{"compound": "SiOH adsorbed on the Mo(110) surface", "method": "RPBE//rev-vdW-DF2", "remark": "the same calculation in rev-vdW-DF2 missed its lab check", "energy of formation from H2O(g), SiH4(g) and H2(g) [eV]": -1.82}
{"compound": "CH3CHCH2N(CH3)CH3 adsorbed on Al-terminated θ-CuAl2(001)", "method": "RPBE//rev-vdW-DF2", "remark": "the same calculation in rev-vdW-DF2 missed its lab check", "energy of formation from CH4(g), NH3(g) and H2(g) [eV]": 4.87}